Computed values

* rubidium nickel iron arsenide RbNiFeAs2 in No. 119, with the lattice vectors of KNiFeAs2: GGA-PBE mean distance to the closest neighbouring atom 2.542 Å, avg. NN distance at the Rb site (20 neighbors) 3.712 Å